First-principles data

Formula; Functional; Remark; Common logarithm of the rate constant of the back reaction in s⁻¹ per site, at 300 °C and unit coverages
AlClI3* → AlClI2* + I* on Al/Rh-terminated RhAl(110); harmonic transition-state theory on RPBE//rev-vdW-DF2; "a pose with a barely broken bond is lower; the saddle is mainly another motion than the bond's breaking; further bonds break past the saddle"; 5.0
the reaction Mo(NH)Cl4* + H* → Mo(NH)Cl3* + HCl* on Mo/N-terminated β-Mo2N(001); harmonic transition-state theory on r²SCAN+rVV10//rev-vdW-DF2; "the same calculation in rev-vdW-DF2 missed its lab check on barriers; the program warned about an electronic state; close to its periodic image, so may depend on the cell's size; only an estimate, as no saddle converged"; -2.9